{"compound": "monoclinic CsNdW2O8", "space_group": "C2/c, no. 15", "method": "Boltzmann equation in r²SCAN", "relative coherence contribution to the lattice thermal conductivity at 300 K (BTE, r2SCAN) [%]": 9.00, "ratio of maximum to minimum directional lattice thermal conductivity at 300 K from the Boltzmann transport equation with the r2SCAN functional": 1.23, "worst-direction phonon thermal conductivity kph at 300 K (Boltzmann transport, r2SCAN) [W m-1 K-1]": 2.75, "average frequency-normalised phonon linewidth at 300 K (Boltzmann transport, r2SCAN) [%]": 1.60, "lattice thermal conductivity (κxx + κyy + κzz)/3 at 300 K in r2SCAN [W m-1 K-1]": 2.99}
{"compound": "triclinic Mg7Be5Si6O24", "space_group": "P1, no. 1", "method": "DFT (r2SCAN)", "average volume per atom [Å3/atom]": 10.7}
{"compound": "Ta2N", "space_group": "Pnnm", "method": "DFT (r2SCAN)", "average volume per atom [Å3/atom]": 13.2}
{"compound": "orthorhombic Ba2Pd2Au", "space_group": "Cmce, no. 64", "method": "DFT (r2SCAN)", "bulk modulus B [GPa]": 53}
{"compound": "orthorhombic Li2ZnAl2(CN2)5", "space_group": "C222, no. 21", "method": "B3LYP", "computed band gap Eg [eV]": 5.39}
{"compound": "trigonal ScAsS", "space_group": "P3m1, no. 156", "system": "spin-orbit: if heavy", "method": "linear response in r²SCAN", "λ": 0.36}
{"compound": "AgPd2Al5O8(OH)2", "space_group": "P2/m", "method": "DFT (r2SCAN)", "remark": "the magnetic order is undecided", "magnetic moment [μB/atom]": 0.02}
{"compound": "cubic Nb3SiO6F6", "space_group": "Im-3m, no. 229", "system": "(111) face", "method": "DFT (r2SCAN)", "E_surf [J m⁻²]": 0.73}
{"compound": "Rb4ZnP2", "space_group": "R-3m", "system": "temperature: 300", "method": "Boltzmann equation in r²SCAN", "lattice thermal conductivity (κxx + κyy + κzz)/3 at 300 K in r2SCAN [W m-1 K-1]": 0.95, "worst-direction phonon thermal conductivity kph at 300 K (Boltzmann transport, r2SCAN) [W m-1 K-1]": 0.80, "ratio of maximum to minimum directional lattice thermal conductivity at 300 K from the Boltzmann transport equation with the r2SCAN functional": 1.28, "average frequency-normalised phonon linewidth at 300 K (Boltzmann transport, r2SCAN) [%]": 4.58, "relative coherence contribution to the lattice thermal conductivity at 300 K (BTE, r2SCAN) [%]": 10.08}
{"compound": "rhombohedral RhIrSe3", "space_group": "R3c, no. 161", "method": "r²SCAN+rVV10", "bulk modulus B [GPa]": 144}
{"compound": "orthorhombic Bi2MgO6", "space_group": "Pbcn, no. 60", "method": "DFT (r2SCAN)", "bulk modulus B [GPa]": 137}
{"compound": "Cu2SeS", "space_group": "P-4m2", "method": "DFT (r2SCAN)", "ρ_calc [g/cc]": 5.31, "ΔE vs. competing phases [meV/atom]": 15, "cohesive energy Ec [eV per atom]": 3.55, "density of states at the Fermi level [per eV per atom]": 0.82}
{"compound": "hexagonal RhIrB2", "space_group": "P-6m2, no. 187", "method": "DFT (r2SCAN)", "magnetic moment [μB/atom]": 0.00}
{"compound": "tetragonal Ag4MoO4", "space_group": "I-4, no. 82", "method": "DFT (r2SCAN)", "computed band gap Eg [eV]": 0.40}
{"compound": "monoclinic Na2TiTeSe2", "space_group": "C2/m, no. 12", "method": "r²SCAN+rVV10", "magnetic moment [μB/atom]": 0.00}
{"compound": "monoclinic Ac2ThSc3Bi4Sb2", "space_group": "C2/m, no. 12", "system": "(131) face", "method": "DFT (r2SCAN)", "work function φ [eV]": 3.57}
{"compound": "SrGa2As2O", "space_group": "P63mc", "method": "r²SCANh", "ΔEf [eV per atom]": -1.36}
{"compound": "trigonal Ga2BiSb2", "space_group": "P3m1, no. 156", "system": "gap: HSE06, wavelength: 365, period: 100, width: 30, height: 150", "method": "Meep, on r²SCAN", "365 nm extinction ratio as a wire-grid polarizer [dB]": 40.8, "transmission of the wire grid at 365 nm [%]": 63}
{"compound": "tetragonal Zn2SnON2", "space_group": "I-4m2, no. 119", "method": "DFT (r2SCAN)", "ΔEf [eV per atom]": -0.59}
{"compound": "rhombohedral Cr2Rh4Ga7", "space_group": "R-3m, no. 166", "method": "DFT (r2SCAN)", "site magnetic moment (max.) [μB]": 3.16, "spontaneous magnetization [T]": 0.00, "magnitude of the spin polarisation P at the Fermi energy [%]": 0.00, "energy by which FM order is favored over the best competing order [meV per magnetic atom]": -6}
{"compound": "LiCa2Mg3", "space_group": "R-3m", "method": "DFT (r2SCAN)", "r2SCAN square-wire resistivity ρ (w = 8 nm, T = 300 K, any SOC correction included) [micro-ohm cm]": 19.9, "r2SCAN Drude scattering time τ of electrons at 300 K, including any SOC correction [fs]": 19.5, "r2SCAN Ziman electron-phonon resistivity at 77 K, SOC-corrected where applicable [micro-ohm cm]": 1.30, "Drude plasma energy at the r2SCAN level, with any correction for the spin-orbit interaction [eV]": 5.19, "temperature coefficient of the phonon-limited resistivity at 300 K (r2SCAN, with any spin-orbit correction) [% per K]": 0.370, "ρ_max/ρ_min over directions (r2SCAN, SOC-corrected where applicable)": 1.54}
{"compound": "tetragonal Ba2GaN2", "space_group": "I4/mmm, no. 139", "system": "(103) face", "method": "r²SCAN+rVV10", "remark": "perhaps lowered by a distortion", "E_surf [J m⁻²]": 0.46}
{"compound": "rhombohedral Sc2PdB3C3Bi", "space_group": "R3, no. 146", "system": "temperature: 300", "method": "Boltzmann equation in r²SCAN", "directionally averaged lattice thermal conductivity κL at 300 K from the r2SCAN phonon BTE [W m-1 K-1]": 18.29, "lowest directional κL at 300 K (r2SCAN) [W m-1 K-1]": 3.17, "maximum-to-minimum directional phonon thermal conductivity ratio at 300 K from the r²SCAN functional": 8.1, "mode-averaged phonon linewidth normalized by frequency at 300 K with the r2SCAN meta-GGA [%]": 1.1, "relative coherence contribution to the lattice thermal conductivity at 300 K (BTE, r2SCAN) [%]": 1.27}
{"compound": "monoclinic HfTi2Nb4Mo", "space_group": "C2/m, no. 12", "system": "(010) face", "method": "DFT (r2SCAN)", "E_surf [J m⁻²]": 2.16}
{"compound": "In8PbSb", "space_group": "P4/m", "method": "DFT (r2SCAN)", "magnetic moment [μB/atom]": 0.00}
{"compound": "cubic perovskite SrNbO3", "system": "(211) face", "method": "DFT (r2SCAN)", "E_surf [J m⁻²]": 1.48}
{"compound": "orthorhombic Ba2CuO3", "space_group": "Immm, no. 71", "method": "r²SCAN+U, with PBEsol+U's ε∞", "maximum zone-center phonon frequency with LO-TO splitting [1/cm]": 530}
{"compound": "orthorhombic CdGe2Se", "space_group": "Pmn2_1, no. 31", "method": "hybrid DFT (HSE06)", "computed band gap Eg [eV]": 0.73}
{"compound": "CuAu-ordered GaAlN2", "space_group": "P-4m2", "system": "temperature: 300", "method": "DFT (r2SCAN)", "c-axis κ_lat at 300 K from first-principles Boltzmann transport (r²SCAN) [W m-1 K-1]": 118.65}
{"compound": "cubic CaMgPd2", "space_group": "Fm-3m, no. 225", "system": "(311) face", "method": "DFT (r2SCAN)", "E_surf [J m⁻²]": 0.97}
{"compound": "triclinic InV7O18", "space_group": "P-1, no. 2", "method": "r²SCAN+U", "remark": "the magnetic order is undecided", "magnetic moment [μB/atom]": 0.08}
{"compound": "orthorhombic HfSi2O6", "space_group": "Pbcn, no. 60", "method": "DFT (r2SCAN)", "magnetic moment [μB/atom]": 0.00}